Simulation summary

Task: estimate the r2SCAN result for a (1 0 1)-oriented surface of triclinic Cs₅KTi₂O₇ (P1̄).
Answer: surface energy γ 0.2 J m-2

Q: What does r2SCAN give for a (1 2 0)-oriented surface of orthorhombic CaCoO₃ (Pnma)?
A: The surface energy γ is 1.0 J m-2.

Q: What does r2SCAN give for a (0001)-oriented surface of rhombohedral Sr₂Ir₃Sb (R3̄m)?
A: The surface energy γ is 0.7 J m-2.

Task: estimate the r2SCAN+rVV10 result for a (1 1 0)-oriented surface of orthorhombic Ba₃MgTe₂S₃ (Imm2).
Answer: surface energy γ 0.6 J m-2

Task: estimate the r2SCAN+U result for a (011̄2)-oriented surface of rhombohedral Na₂MgMnF₆ (R3).
Answer: surface energy γ 0.7 J m-2

Task: estimate the r2SCAN result for a (2 1 0)-oriented surface of NaCl-type MgTe.
Answer: surface energy γ 0.4 J m-2

Q: What does r2SCAN give for the (121) surface of BiInO3 (Pnma) (remark: perhaps lowered by a distortion)?
A: The surface energy γ is 0.9 J m-2.

Task: estimate the r2SCAN result for the (01-12) surface of Sr2MgTeO6 (R-3m).
Answer: surface energy γ 0.9 J m-2

Q: What does r2SCAN+U give for a (0 0 1)-oriented surface of orthorhombic LiNiAsO₄ (Imma) (another cut) (remark: may be polar)?
A: The surface energy γ is 1.4 J m-2.

Task: estimate the r2SCAN result for a (112̄4)-oriented surface of hexagonal CaAs₂O₆ (P6₃/mcm).
Answer: surface energy γ 0.9 J m-2

Task: estimate the r2SCAN result for a (5 1 1)-oriented surface of orthorhombic Pd₂AgAu₂ (Cmmm).
Answer: surface energy γ 1.2 J m-2

Q: What does r2SCAN give for a (1 0 0)-oriented surface of tetragonal MgAs₂ (I4₁22)?
A: The surface energy γ is 0.7 J m-2.

Q: What does r2SCAN give for the (001) surface of SrLa4Pb2GeBi (C2/m)?
A: The surface energy γ is 0.8 J m-2.

Q: What does r2SCAN+rVV10 give for a (1 1 2)-oriented surface of tetragonal Ba₄PtSb₂ (I4̄2d)?
A: The surface energy γ is 0.6 J m-2.

Task: estimate the r2SCAN result for a (0 0 1)-oriented surface of tetragonal Mn₃GeAs₄ (I4̄2m).
Answer: surface energy γ 0.7 J m-2

Q: What does r2SCAN give for the (211) surface of half-Heusler MgAuSn (F-43m)?
A: The surface energy γ is 1.0 J m-2.

Task: estimate the r2SCAN result for the (110) surface of LiPd3H4 (Pbam).
Answer: surface energy γ 0.8 J m-2

Task: estimate the r2SCAN result for a (1 0 3)-oriented surface of tetragonal Ba₂CaZn₂As₂F₄ (I4/mmm).
Answer: surface energy γ 0.5 J m-2

Q: What does r2SCAN give for a (0 0 1)-oriented surface of tetragonal LaNiN (P4₂/mmc) (no spin)?
A: The surface energy γ is 1.3 J m-2.

Q: What does r2SCAN give for the (112) surface of Tl2GaGe2Si2BO12 (I-4) (remark: may be polar)?
A: The surface energy γ is 1.0 J m-2.

Q: What does r2SCAN give for the (100) surface of Sr4PtSb2 (I-42d)?
A: The surface energy γ is 0.5 J m-2.

Task: estimate the r2SCAN result for a (1 0 0)-oriented surface of cubic RbRaYWO₆ (F4̄3m).
Answer: surface energy γ 1.0 J m-2

Q: What does r2SCAN give for the (010) surface of ScSeS (P-1)?
A: The surface energy γ is 0.3 J m-2.

Q: What does r2SCAN give for the (3-2-12) surface of Os4AlSi3 (R3)?
A: The surface energy γ is 2.7 J m-2.

Q: What does r2SCAN give for a (2 1 1)-oriented surface of orthorhombic LuTiTaO₆ (Pna2₁)?
A: The surface energy γ is 1.4 J m-2.

Task: estimate the r2SCAN result for a (2 0 1̄)-oriented surface of monoclinic Cu₂ZrTe₂Se (C2/m).
Answer: surface energy γ 0.2 J m-2

Task: estimate the r2SCAN result for a (1 1 2)-oriented surface of tetragonal SrOs₃RhB₄ (I4̄).
Answer: surface energy γ 1.9 J m-2

Q: What does r2SCAN+D4 give for a (101̄5)-oriented surface of hexagonal Pt₆SbAsTe₂ (P6̄m2)?
A: The surface energy γ is 0.9 J m-2.

Q: What does r2SCAN give for a (0 0 1)-oriented surface of monoclinic Y₂Sc₂Zr₂BeB₁₁ (Pm)?
A: The surface energy γ is 2.5 J m-2.

Task: estimate the r2SCAN+rVV10 result for a (2 0 1)-oriented surface of orthorhombic SiPF₇ (Pmn2₁).
Answer: surface energy γ 0.1 J m-2

Q: What does r2SCAN+rVV10 give for a (101̄7)-oriented surface of rhombohedral Bi₂SF₄ (R3̄m)?
A: The surface energy γ is 0.5 J m-2.

Task: estimate the r2SCAN result for a (1 3 1)-oriented surface of orthorhombic VMn₂Co₃Ge₃ (Amm2).
Answer: surface energy γ 1.6 J m-2